crystal, symmetry, system, functional, remark, energy of formation [eV per atom]
tetragonal Y3Pd2, #127, -, HSE06, doubtful: it includes the strain energy of another functional's geometry, -0.84
rhombohedral HgGe2S2, #166, -, r2SCAN, -, -0.19
Ta3Nb3Ga2N2, Cm, -, r2SCAN+SOC, doubtful: it includes the strain energy of another functional's geometry, -0.77
rhombohedral IrRh2In4, #166, -, HSE06, doubtful: it includes the strain energy of another functional's geometry, -0.47
orthorhombic Hf2ZrN, #65, -, N12, doubtful: it includes the strain energy of another functional's geometry, -0.94
orthorhombic LaNi2Al5, #71, -, MACE-MPA-0 (machine-learned potential), -, -0.61
monoclinic Pd4Pt4Zn3, #8, -, r2SCAN, -, -0.35
hexagonal ZrTaAlC, #186, -, SevenNet-l3i5 (machine-learned potential), -, -0.61
trigonal Cs3ClBr2, #164, -, PBEsol+D3(BJ), doubtful: it includes the strain energy of another functional's geometry, -2.24
cubic NbPtCu4, #216, -, SevenNet-0 (machine-learned potential), -, -0.14
tetragonal ordered MgSe0.8Te0.2, #119, -, MS0, doubtful: it includes the strain energy of another functional's geometry, -1.30
trigonal BaMgBiH, #156, -, LDA, doubtful: it includes the strain energy of another functional's geometry, -0.73
tetragonal Co3CuAl2, #99, -, r2SCAN, -, -0.20
rhombohedral Na2Li2SrP2, #166, -, PBEsol, -, -0.69
orthorhombic La4NP2Bi, #63, -, MACE-MPA-0 (machine-learned potential), -, -1.40
trigonal Ti3VC2Sb2, #156, -, LDA, doubtful: it includes the strain energy of another functional's geometry, -0.68
orthorhombic LaAuGa2, #63, -, r2SCAN+SOC, -, -0.75
monoclinic Hf3PTe3, #11, -, r2SCAN, -, -1.07
monoclinic SrCuBiSe3, #11, -, BEEF-vdW, doubtful: it includes the strain energy of another functional's geometry, -0.87
orthorhombic TaNb2Mo9, #71, -, r2SCAN, -, -0.10
rhombohedral Fe3CoNi, #160, -, r2SCAN, not the ground state; doubtful: it includes the strain energy of another functional's geometry, 0.07
HfTaTi2Se8, C2/m, "sheet, 1 layer", LDA, doubtful: it includes the strain energy of another functional's geometry, -1.05
monoclinic Rb4In4PoTe3, #8, -, r2SCAN, -, -0.81
FePt3Ni2, P-1, -, MACE-MPA-0 (machine-learned potential), -, -0.12
ZrTi3V6Ir2, R3m, -, PBEsol, -, -0.40
Ti3Cu2Ga, P4/mmm, -, mBEEF, doubtful: it includes the strain energy of another functional's geometry, -0.25
trigonal LaAl2C2, #164, -, PBEsol, -, -0.29
monoclinic Ba3Sr3Ir3AlGa2, #8, -, optB86b-vdW, doubtful: it includes the strain energy of another functional's geometry, -0.43
triclinic Ta9V3Nb2, #1, -, PET-OMat-S (machine-learned potential), -, 0.04
Mg2ScZn, I4/mmm, -, SOGGA, doubtful: it includes the strain energy of another functional's geometry, -0.17
tetragonal ordered LaZr0.75Ti0.25Si, #121, -, SCAN+rVV10, -, -0.62
tetragonal GeSc2Te4, #119, -, PBEsol, -, -0.82